First-principles data

r²SCAN+rVV10 gives CdSbS$_{2}$Cl (space group #62) a formation energy of -0.8 eV/atom.